Simulation summary

optB88-vdW predicts that HfTeSe (P3m1) has a density of states within about 0.2 eV of the Fermi level of 0.092 states/eV per atom.
r²SCAN predicts that RuCo3PtSi10 (Imm2) has a density of 6.136 g/cm³, a mean distance to the nearest neighbour of 2.316 Å, a lattice constant a of 3.800 Å, a lattice constant b of 5.588 Å, a lattice constant c of 19.21 Å and a mean distance from the Pt site to its 8 nearest neighbours of 2.480 Å.